the second intermediate in the aqueous cleavage of the Si-O bond of SiF2-O in the ring SiF2O(SiH2O)2 (a cluster model of strained SiO2) by HF2⁻, 3 further explicit waters, etchant at 1 mol/L, associative path; at this point: adduct by B3LYP-D4/C-PCM => length of the Si–O bond to the leaving group 1.767 Å
second intermediate in the aqueous cleavage of the Si-O bond of Si(OH)F2-OSiH3 (a cluster model of SiO2) by F⁻, 3 further explicit waters, etchant at 1 mol/L, associative path; at this point: adduct by B3LYP-D4/C-PCM => length of the Si–O bond to the leaving group 1.716 Å
third transition state for cleavage of the Si–O bond in the SiO2 cluster model SiF3-OSi(OH)3 by OH⁻ in aqueous solution, 3 further explicit waters, etchant at 1 mol/L, associative path; at this point: Si-O breaks and 3 H transfers by B3LYP-D4/C-PCM => length of the Si–O bond to the leaving group 1.823 Å, absolute value of the imaginary frequency 480 cm^-1
activated complex in the gas-phase reaction between Si(OCH3)3(CH2CH2CH3) and cyclic OSiH2OSiH2OSiH2 yielding Si(OCH3)2(CH2CH2CH3)(OSiH2OSiH2OSiH2OCH3), singlet path, step 1 of 2; second reactant: a molecular model of a siloxane ring of three Si; surface modeled: silica by ωB97X-D3(BJ) => Si-O distance (shorter bond that the reaction breaks) 1.76 Å, Si-O Mayer bond order (shorter bond that the reaction breaks) 0.75, Si-O distance (longer bond that the reaction breaks) 1.77 Å, Si-O Mayer bond order (longer bond that the reaction breaks) 0.79, Si–O distance for the shorter bond formed in the reaction 1.79 Å, Mayer BO of the shorter Si-O bond created by the reaction 0.73
third transition state in the aqueous cleavage of the Si-O bond of Si(OH)3-OGe(OH)3 (a cluster model of SiGe's oxide) by HF2⁻, 3 further explicit waters, etchant at 1 mol/L, associative path; at this point: Si-O breaks by B3LYP-D4/C-PCM => length of the Si–O bond to the leaving group 2.189 Å, absolute value of the imaginary frequency 110 cm^-1
intermediate minimum on the reaction profile for Si–O scission by OH⁻ in the water-solvated SiO2 model cluster Si(OH)2F-OSi(OH)3, no further explicit waters, etchant at 1 mol/L, associative path; at this point: adduct by B3LYP-D4/C-PCM => length of the Si–O bond to the leaving group 1.752 Å
gas-phase reaction Si(OCH3)3(CH2CH2CH3) + C6H5OH → Si(OCH3)2(OC6H5)(CH2CH2CH3) + CH3OH, second reactant: a molecular model of a phenolic hydroxyl; surface modeled: an oxidised carbon mask, or a resist by ωB97X-D3(BJ) => d(Si-O) for the reacting bond of reactant 1 1.64 Å, Mayer bond order of the reacting Si-O bond in the first reactant 1.21, q_Hirshfeld(Si) in the first reactant 0.51 e, length of the reacting H–O bond in the second reactant 0.96 Å, MBO of the reacting H–O bond in reactant 2 0.96
TS1 (aqueous Si–O cleavage by H2F3⁻, Si(OSiH3)(OH)2-OSiH3 cluster model of SiO2), 3 further explicit waters, etchant at 1 mol/L, associative path; at this point: Si-F forms by B3LYP-D4/C-PCM => length of the Si–O bond to the leaving group 1.694 Å, absolute value of the imaginary frequency 151 cm^-1, Si-F distance (forming bond) 2.167 Å, angle of the bond being formed to the leaving-group bond 177 degrees